DFT results

We ran PBEsol on MnFe2Ni in P4/mmm (+1.6% biaxial strain in the (001) plane) (remark: doubtful) and found that its volume is 10.7 Å³ per atom. We ran MACE-MPA-0 (machine-learned potential) on Ni2Cu3 in Immm and found that its volume is 11.5 Å³ per atom. When CuGaF4 in P-43m (at 4 GPa) is calculated with PBEsol, the volume is 13.7 Å³ per atom. We ran PET-OMat-S (machine-learned potential) on orthorhombic LaRuSi₂ (lanthanum ruthenium silicide) in Cmcm and found that its volume is 19.6 Å³ per atom. When BeHg4Se3S2 in Imm2 (at 2 GPa) is calculated with PBEsol, the volume is 24.0 Å³ per atom. We ran r2SCAN on Zr2OsCo in R-3m (remark: not the ground state) and found that its volume is 17.2 Å³ per atom. When trigonal BaZrV₂O₈ (barium zirconium vanadium oxide) in P3̄m1 is calculated with PBEsol, the volume is 16.5 Å³ per atom. We ran PBEsol on VGe2 in P6222 and found that its volume is 14.3 Å³ per atom. When rhombohedral Al₂Ga₄N₃AsP₂ in R3 ((0001) biaxial strain, ε = +2.4%) is calculated with r2SCAN, the volume is 16.2 Å³ per atom. We ran GAM on rhombohedral Sr₄Te₃ (strontium telluride) in R3̄m and found that its volume is 43.3 Å³ per atom. When cubic InSrBaSbO₆ in F4̄3m is calculated with mBEEF, the volume is 14.0 Å³ per atom. We ran PBEsol on Co8BC3 in C2/m (spins ferromagnetic) and found that its volume is 8.9 Å³ per atom.